DFT results

At the LAK on r2SCAN geometries level, an O atom (bonded to 1 In, 1 Ga and 2 Zn at 1.94 to 2.18 Å) in non-crystalline InGaZnO4 formed by cooling at 3 kelvin per picosecond (melt-quench model no. 4, without defects) (remark: such values missed their lab check; a learned potential made the glass) shows a ¹⁷O quadrupolar coupling constant C_Q of 3.25 MHz.

According to ωB97M-V//ωB97X-D3(BJ), the gas-phase dissociation FeOBr2⁺ (rearranged) → FeOBr⁺ + Br (remark: not checked against measurements) has a ΔE_diss(0 K) of 2.44 eV.